We ran HISS on a (11-20)-cut slab of ordered Mg0.25Zn0.75Te (≈11-Å-thick layer) and found that its theoretical smallest direct gap is 3.317 eV.